Calculated properties

## hafnia (space group Pca21, no. 29), Ta–Y complex (Ta_Hf–Y_Hf), in its lowest form at each charge
r2SCAN results
remark: not checked against measurements
lowest principal value of the elastic dipole (positive if it expands the crystal) (charge 0): 3.1 eV
middle principal value of the elastic dipole (positive if it expands the crystal) (charge 0): 4.6 eV
highest principal value of the elastic dipole (positive if it expands the crystal) (charge 0): 8.7 eV